Within r²SCAN, Zn diffusion along the Rh(111)/Ti-terminated TiN(111) coincidence interface (16:13 surface unit cells, twist angle 13.9°, in-plane strain in TiN of -0.4% and -0.4%) (remark: this method missed its lab check; an idealized interface; metastable, as the host can rebuild around the defect) is found to have an activation energy including any defect formation (along [-101]) of 3.18 eV, an activation energy including any defect formation (along [1-21]) of 3.18 eV, an activation energy in the easiest direction minus the bulk's of -0.30 eV and an activation energy in the easiest direction minus the bulk's, plus the segregation energy of -0.44 eV. P diffusion along the (21-31) twin boundary in hcp Ru was studied in r²SCAN (remark: this method missed its lab check), where its activation energy including any defect formation (along [-12-1-3]) equals 1.45 eV and its activation energy including any defect formation (in the plane, perpendicular to [-12-1-3]) equals 2.19 eV. grain-boundary diffusion of Al in the fcc Rh Σ5 (001) twist boundary was studied in RPBE (remark: the same calculation in r2SCAN missed its lab check), where its activation energy including any defect formation (along [310]) equals 1.61 eV, its activation energy including any defect formation (along [-130]) equals 1.62 eV, its activation energy in the easiest direction minus the bulk's equals -1.60 eV and its activation energy in the easiest direction minus the bulk's, plus the segregation energy equals -1.74 eV. S diffusion along the Σ11 [1-10] symmetric tilt boundary with a (113) boundary plane in fcc Au was studied in r²SCAN (remark: this method missed its lab check), where its activation energy including any defect formation (along [1-10]) equals 0.60 eV, its activation energy including any defect formation (along [33-2]) equals 0.69 eV, its activation energy in the easiest direction minus the bulk's equals 0.02 eV and its activation energy in the easiest direction minus the bulk's, plus the segregation energy equals -0.28 eV. Within RPBE, Mo diffusion along the coincidence interface of Ru(0001) with β-Si3N4(0001) (matched at 25:3 surface cells, rotated by 30°, Si3N4 strained by 2.6% and 2.6%) (remark: the same calculation in r2SCAN missed its lab check; an idealized interface) is found to have an activation energy including any defect formation (along [2-1-10]) of 3.49 eV, an activation energy including any defect formation (along [01-10]) of 3.49 eV, an activation energy in the easiest direction minus the bulk's of -1.41 eV and an activation energy in the easiest direction minus the bulk's, plus the segregation energy of -1.88 eV. Within r²SCAN, palladium grain-boundary diffusion along the CSL Σ5 (210)[001] symmetric tilt boundary in face-centred cubic iridium (remark: this method missed its lab check) is found to have an activation energy including any defect formation (along [001]) of 3.12 eV, an activation energy including any defect formation (along [1-20]) of 3.30 eV, an activation energy in the easiest direction minus the bulk's of -1.05 eV and an activation energy in the easiest direction minus the bulk's, plus the segregation energy of -1.62 eV. Si diffusion along the coherent interface of W(001) with TiN(001) (1:1 surface unit cells, twist angle 0°, in-plane strain in TiN of 5.9% and 5.9%) was studied in PBEsol (remark: the same calculation in r2SCAN missed its lab check; an idealized interface), where its activation energy including any defect formation (along [010]) equals 5.69 eV, its activation energy including any defect formation (along [-100]) equals 5.69 eV, its activation energy in the easiest direction minus the bulk's equals 0.71 eV and its activation energy in the easiest direction minus the bulk's, plus the segregation energy equals 0.48 eV. Ru diffusion along the coincidence interface of Mo(001) with TiN(001) (8:9 surface unit cells, twist angle 45°, in-plane strain in TiN of -0.7% and -0.7%) was studied in PBEsol (remark: the same calculation in r2SCAN missed its lab check; an idealized interface), where its activation energy including any defect formation (along [010]) equals 3.43 eV, its activation energy including any defect formation (along [-100]) equals 3.43 eV, its activation energy in the easiest direction minus the bulk's equals -0.33 eV and its activation energy in the easiest direction minus the bulk's, plus the segregation energy equals -2.17 eV. W diffusion along the Σ11 (113)[1-10] symmetric tilt grain boundary in bcc Mo was studied in PBEsol (remark: the same calculation in r2SCAN missed its lab check), where its activation energy including any defect formation (along [1-10]) equals 2.36 eV, its activation energy including any defect formation (along [33-2]) equals 2.58 eV, its activation energy in the easiest direction minus the bulk's equals -2.11 eV and its activation energy in the easiest direction minus the bulk's, plus the segregation energy equals -2.09 eV. Within r²SCAN, Si diffusion along the Σ19 (116)[1-10] symmetric tilt grain boundary in bcc W (remark: this method missed its lab check) is found to have an activation energy including any defect formation (along [1-10]) of 1.63 eV and an activation energy including any defect formation (along [33-1]) of 4.67 eV. Ar interface diffusion at the Ru(0001) ∥ TiN(111) CSL interface (Ti termination) (16:13 surface unit cells, twist angle 13.9°, in-plane strain in TiN of 0.3% and 0.3%) was studied in PBEsol (remark: the same calculation in r2SCAN missed its lab check; an idealized interface), where its activation energy including any defect formation (along [2-1-10]) equals 3.41 eV, its activation energy including any defect formation (along [01-10]) equals 3.41 eV, its activation energy in the easiest direction minus the bulk's equals -0.67 eV and its activation energy in the easiest direction minus the bulk's, plus the segregation energy equals -2.48 eV. Within PBEsol, P diffusion along the Ir(111)/N-terminated TiN(111) coincidence interface (16:13 surface unit cells, twist angle 13.9°, in-plane strain in TiN of 0.8% and 0.8%) (remark: the same calculation in r2SCAN missed its lab check; an idealized interface) is found to have an activation energy including any defect formation (along [-101]) of 1.55 eV, an activation energy including any defect formation (along [1-21]) of 1.55 eV, an activation energy in the easiest direction minus the bulk's of -1.04 eV and an activation energy in the easiest direction minus the bulk's, plus the segregation energy of -3.62 eV. Within PBEsol, lattice diffusion of Mg in fcc Al (remark: the same calculation in r2SCAN missed its lab check) is found to have an activation energy including any defect formation of 1.33 eV. Mn grain boundary diffusion along the Σ9 (114)[1-10] symmetric tilt boundary in fcc Cu was studied in PBEsol (remark: the same calculation in r2SCAN missed its lab check), where its activation energy including any defect formation (along [1-10]) equals 1.78 eV and its activation energy including any defect formation (along [22-1]) equals 1.91 eV. Within r²SCAN, Si self-diffusion along the Σ19 (331)[1-10] symmetric tilt grain boundary in diamond-cubic Si (in the 0 charge state) (remark: not checked against measurements) is found to have an activation energy including any defect formation (along [1-10]) of 3.14 eV and an activation energy including any defect formation (along [11-6]) of 4.27 eV. Within RPBE, Hf diffusion along the coincidence interface of Rh(111) with O-terminated α-quartz SiO2(0001) (matched at 13:4 surface cells, rotated by 13.9°, SiO2 strained by -1.5% and -1.5%) (remark: the same calculation in r2SCAN missed its lab check; an idealized interface; metastable, as the host can rebuild around the defect) is found to have an activation energy including any defect formation (along [-101]) of 2.17 eV, an activation energy including any defect formation (along [1-21]) of 2.17 eV, an activation energy in the easiest direction minus the bulk's of -1.11 eV and an activation energy in the easiest direction minus the bulk's, plus the segregation energy of -3.52 eV.